compound; symmetry; expt.; method; result
La₂CuZrO₆ (lanthanum copper zirconium oxide); P2₁/m; -; r²SCAN; net magnetization 0.00 μ_B/atom
FrBi(SeO4)2; R-3; -; r²SCAN; conduction-band effective mass 0.68 m0
SrNi4Sn6; I-42m; -; r²SCAN; "Sr 4d projected DOS at the Fermi level (states/eV per Sr atom) 0.37; Ni 3d projected DOS at the Fermi level (states/eV per Ni atom) 0.62; Sn 5s projected DOS at the Fermi level (states/eV per Sn atom) 0.11; Sn 5p projected DOS at the Fermi level (states/eV per Sn atom) 0.36"
CuBr-IV; -; CuBr (F-43m): cohesive energy = 2.9 eV per atom, density = 5.05 g/cm³; r²SCAN+rVV10; "energy above the convex hull 50 meV atom⁻¹; E_coh 3.11 eV per atom; density ρ 5.58 g/cm3"
HfVO4; C2/m; -; r²SCAN+U; "V quadrupolar coupling constant CQ (absolute value) 7.59 MHz; position of the highest-frequency peak in the vanadium NQR spectrum 1.58 MHz"
CuS6Br2; P-1; -; HSE06; theoretical band gap 1.53 eV
Cr2Ni9Rh; P4/mmm; -; r²SCAN; average volume per atom 11.3 Å³ per atom
Ba2 Pt6 Sb1 Si1; C2/m; -; r²SCAN; "interband imaginary permittivity ε″ at 3 eV 11; interband imaginary permittivity ε″ at 5 eV 5.3"
Ge3 Rh1 Te4 Y8; R3̄m; -; r²SCAN+rVV10; "minimum Y–Rh interatomic distance 2.84 Å; minimum Y–Ge interatomic distance 2.87 Å; minimum Y–Te interatomic distance 3.13 Å"
CuTaS₃ (copper tantalum sulfide); Pnma; -; r²SCAN; "per-atom electron population of the occupied Cu(3d) states 9.6; centroid of the occupied Cu 3d PDOS (E_VBM = 0) -2.45 eV; per-atom electron population of the occupied Ta(5d) states 3.7; per-atom electron population of the occupied S(3p) states 4.6; centroid of the occupied S 3p PDOS (E_VBM = 0) -3.31 eV"
intermetallic LaNi₃CuZn; P2/m; -; r²SCAN; "volume-specific absorption cross-section σ_abs/V of a small sphere in H₂O (400–700 nm) 18 μm²/μm³; volume-specific absorption cross-section σ_abs/V of a small sphere in H₂O (700–1350 nm) 4.0 μm²/μm³"
intermetallic Ba₂Ag₄AuGa₃; P4̄m2; -; r²SCAN; "real dielectric function ε1(633 nm) -9.8; Im(ε) at 633 nm 15"
double perovskite Ba₂EuSbO₆; -; -; r²SCAN; conduction-band effective mass 4.80 m0
CaNiPaS₄ (calcium nickel protactinium sulfide); P2₁/m; -; r²SCAN; D(EF) 0.22 per eV per atom
C14H13BrClN3O3; P-1; -; r²SCAN+rVV10; "electron eff. mass (15° off the (100) normal) 3.0 m0; effective electron mass at 10° to the [011̄] direction 8.4 m0"
Tl4HgCl4; I4/m; -; r²SCAN+rVV10; "in-plane electron effective mass m*ab 1.3 m0; c-axis electron effective mass 0.47 m0"
intermetallic Mg₄Pd₅In; P4/mmm; -; r²SCAN; D(EF) 0.36 per eV per atom
VO(HPO₄)·4H₂O; P1̄; -; HSE06; theoretical direct gap Eg^dir 4.06 eV
C₈H₆N₂O₄; C222₁; -; r²SCAN+rVV10; formation energy per atom -0.26 eV per atom
ordered Ba₀.₅Ca₀.₅TiO₃; Amm2; -; r²SCAN; "elastic constant C11 274 GPa; elastic constant C12 103 GPa; elastic constant C13 97.8 GPa; elastic constant C22 253 GPa; elastic constant C23 79.8 GPa; elastic constant C33 76.3 GPa"
intermetallic Sc₈RuCu₂; C2/m; -; r²SCAN; average volume per atom 20.2 Å³ per atom
Cl6 H8 N2 Pd1; Fm3̄m; -; r²SCAN+rVV10; conduction-band effective mass 0.65 m0
Sc₃SnTe₂ (scandium tin telluride); C2/m; -; r²SCAN+rVV10; "per-atom electron population of the occupied Sc(3d) states 1.9; centroid of the occupied Sc 3d PDOS (EF = 0) -2.63 eV; per-atom electron population of the occupied Sn(5s) states 1.5; centroid of the occupied Sn 5s PDOS (EF = 0) -7.81 eV; per-atom electron population of the occupied Sn(5p) states 3.4; centroid of the occupied Sn 5p PDOS (EF = 0) -2.17 eV"
In₂Sn₃F₈ (indium tin fluoride); C2/c; -; HSE06; theoretical band gap 3.43 eV
Cs₃InSb₂ (cesium indium antimonide); Ibam; -; r²SCAN+rVV10; conduction-band effective mass 0.22 m0
CrB-type ScSi; Cmcm; -; r²SCAN; "volume-specific absorption cross-section σ_abs/V of a small sphere in H₂O (400–700 nm) 13 μm²/μm³; volume-specific absorption cross-section σ_abs/V of a small sphere in H₂O (700–1350 nm) 7.7 μm²/μm³"
intermetallic V₃Ni₆Ga; P2₁/m; -; r²SCAN; D(EF) 0.79 per eV per atom
KSr2F6; Immm; -; r²SCAN shifted to the HSE06 gap; "static index of refraction (electronic only) 1.45; electronic contribution to the dielectric constant 2.10; refractive index at 589 nm 1.47; long-wavelength refractive-index anisotropy 0.133; birefringence at a wavelength of 589 nm 0.153; Abbe no. 27"
CoMnSeO6; C2/c; -; r²SCAN+U; theoretical direct gap Eg^dir 0.38 eV
Ga1 P1 S2 Se2; C2; -; r²SCAN+rVV10 shifted to the HSE06 gap; "static index of refraction (electronic only) 2.48; electronic contribution to the dielectric constant 6.16; refractive index at 589 nm 2.63; long-wavelength refractive-index anisotropy 0.094; birefringence at a wavelength of 589 nm 0.094; Abbe no. 13"
Sc₃Pd₄P₄ (scandium palladium phosphide); Immm; -; r²SCAN; "average Bader charge of Sc 1.63 e; average Bader charge of Pd -0.38 e; average Bader charge of P -0.84 e"
intermetallic Ba₃In₂Sn₇; R3̄m; -; r²SCAN; average volume per atom 32.0 Å³ per atom